Simulation summary

formula & symmetry & system & method & remark & result \\
\hline
Bi$_6$TeSe$_5$ & P3m1 & +1% biaxial strain parallel to (0001) & PBE+D3(BJ) & - & ε$_⊥$ (normal to the (0001) plane) -1.159 % \\
K$_2$MnCoF$_6$ & P4/mmm & - & DFT (r2SCAN) & not the ground state; doubtful: it includes the strain energy of another functional's geometry & E$_{form}$ -2.78 eV atom⁻¹ \\
AgGaSeTe & P3m1 & uniaxial [0001] strain of -0.8% & DFT-PBEsol & - & average transverse strain 0.342 % \\
MgCdSTe & R3m & (11-20) biaxial strain, ε$_∥$ = +1%, ε$_⊥$ = 0 & DFT-PBE & - & E(ε) − E(0) 1.463 meV/atom; average in-plane stress (σ$_{xx}$ + σ$_{yy}$)/2 (tensile > 0) 0.922 GPa \\